First-principles data

At the r²SCAN on r²SCAN+rVV10 geometries level, a surface Ga atom (bonded to 3 As, and to Cl and Zr of the adsorbate; 0.6 Å below the adsorbate-free surface's top heavy atom) beside intact adsorbed ZrCl4 on clean GaAs(110) (coverage 0.74 per nm²) shows a Bader charge of Ga (ground state) of 0.76 e and a Bader charge of Ga (with the core hole, counting its charge) of 0.71 e.